Q: What does PBEsol give for YNi2Zn3 intermetallic (P6/mmm)?
A: The average volume per atom is 14.8 A^3/atom.